the reaction Ir(MeCp)(chd)* → Ir(MeCp)* + chd* on Ir(211) precovered with 7.7 O per nm² (1.82 nm² cell, chd: 1,3-cyclohexadiene) was studied in rev-vdW-DF2 (remark: this method missed its lab check on clean surfaces' barriers; the barrier may be far too high, as the path may not begin at the reactant's lowest pose; any barrier to entering the layer is left out; DFT didn't follow the whole path), where its apparent activation energy relative to the gas-phase reactant equals -1.35 eV.